First-principles data

SCAN run on Zr-Zn-Ga compound Zr4ZnGa (I422) finished: calculated energy gap = 0.0 eV